| formula | symmetry | theory | remark | formation energy from the elements [eV/atom] |
|---|---|---|---|---|
| ordered HfS0.75SeTe0.25 | P3m1, #156 | r2SCAN+D3(BJ) | - | -1.60 |
| Al2InSi3C3N3 | P31m, #157 | r2SCAN | - | -0.74 |
| GeSbTe3 | C2/m, #12 | r2SCAN | doubtful: it includes the strain energy of another functional's geometry | -0.02 |
| Cu4ZnCdSi2S4Se4 | P1 | SCAN+rVV10 | doubtful: it includes the strain energy of another functional's geometry | -0.55 |
| Pd-Ag-Al compound Pd6AgAl2 | Fmmm, #69 | SCAN+rVV10 | - | -0.60 |
| Ca2Zn2SO3 | Pmm2, #25 | PBEsol | - | -1.81 |
| V4N2PAs | P-6m2 | r2SCAN | - | -0.92 |
| Ti7Co6 | R-3m | MACE-MPA-0 (machine-learned potential) | - | -0.34 |
| molybdenum indium oxide MoInO4 | P2_1/c, #14 | PBEsol | doubtful | -1.83 |
| Zr4Ir3PtGa2Al2 | Imm2, #44 | PET-OMAD-S (machine-learned potential) | - | -0.82 |
| Cu4CoSi2S7 | C2, #5 | PET-OMat-S+D3(BJ) (machine-learned potential) | not the ground state | -0.50 |
| copper manganese telluride Cu4MnTe4 | I-42m, #121 | HSE06 | doubtful: it includes the strain energy of another functional's geometry | -0.21 |